First-principles data

Task: estimate the DFT-LDA result for Y4Sb3Bi in Cmmm (remark: doubtful: it includes the strain energy of another functional's geometry).
Answer: relative energy vs. I4/mmm ordering -1.141 meV/atom

Task: estimate the PET-OMat-S (machine-learned potential) result for Nb₆MoRu in Cmmm.
Answer: relative energy vs. I4/mmm ordering 1.797 meV/atom

Q: What does SevenNet-l3i5 (machine-learned potential) give for In₂AlSb₃ in Cmmm?
A: The relative energy vs. I4/mmm ordering is 8.997 meV/atom.

Task: estimate the DFT-LDA result for Y4BiTe3 in P2/c (remark: doubtful: it includes the strain energy of another functional's geometry).
Answer: relative energy vs. I4/mmm ordering 1.653 meV/atom

Q: What does r2SCAN meta-GGA give for MoRu₄Al₃ in Pmmm (remark: doubtful)?
A: The relative energy vs. I4/mmm ordering is 7.066 meV/atom.

Q: What does rVV10 give for La4Bi3Te in Pmmm (remark: doubtful: it includes the strain energy of another functional's geometry)?
A: The relative energy vs. I4/mmm ordering is 2.346 meV/atom.

Q: What does HSE06 hybrid DFT give for NaAcPb₂S₄ in F222?
A: The relative energy vs. I4/mmm ordering is 21.38 meV/atom.

Q: What does r2SCAN meta-GGA give for NiAu2 in Cmmm (Cmmm order)?
A: The relative energy vs. I4/mmm ordering is 43.45 meV/atom.

Task: estimate the rSCAN result for Pt₂Ag in Cmcm (remark: doubtful: it includes the strain energy of another functional's geometry).
Answer: relative energy vs. I4/mmm ordering 11.51 meV/atom

Task: estimate the HSE06 hybrid DFT result for Mg₄Pd₃Cu in Pmmm (remark: doubtful: it includes the strain energy of another functional's geometry).
Answer: relative energy vs. I4/mmm ordering -0.588 meV/atom

Q: What does rVV10 give for Sn₂CdS₃ in Cmmm (Amm2-type ordering) (remark: doubtful: it includes the strain energy of another functional's geometry)?
A: The relative energy vs. I4/mmm ordering is 7.209 meV/atom.

Task: estimate the PBEsol0 result for Li₃UO₄ in P2/c (remark: doubtful: it includes the strain energy of another functional's geometry).
Answer: relative energy vs. I4/mmm ordering 62.58 meV/atom